Computed values

Calculations on NbAlO4 (P-4m2) (using the ScNbO4 cell parameters) with rSCAN yield a hole eff. mass (directional harmonic avg.) of 1.040 m0.
Calculations on CrMoO6 (P21/m) with r2SCAN yield a hole eff. mass (directional harmonic avg.) of 2.085 m0.
Calculations on ZrO2 (Pca21) (-3.6% biaxial strain in the (100) plane, other dimensions held) with PBE (remark: doubtful) yield a hole eff. mass (directional harmonic avg.) of 1.739 m0.
Calculations on TaYO4 (C2/m) with PBE (remark: doubtful) yield a hole eff. mass (directional harmonic avg.) of 9.033 m0.
Calculations on ordered W0.5Mo0.5SeTe (P3m1) (ε_biax = -1.5% in the (0001) plane, all other strains zero) with PBE+D3(BJ) yield a hole eff. mass (directional harmonic avg.) of 1.153 m0, a total energy per atom referenced to zero strain of 6.557 meV atom⁻¹ and a ⟨σ∥⟩ (tension positive) of -3.156 GPa.
With LDA, we obtain for SnPb3O4 (Pm) ((001) plane strained biaxially by -1%) (remark: doubtful) a hole eff. mass (directional harmonic avg.) of 0.681 m0.
Calculations on BrF3 (Cmc2_1) with rev-vdW-DF2 yield a hole eff. mass (directional harmonic avg.) of 1.921 m0.
Calculations on TiPbO3 (Pm-3m) (using the PbZrO3 cell parameters) with SCAN (remark: doubtful) yield a hole eff. mass (directional harmonic avg.) of 1.722 m0.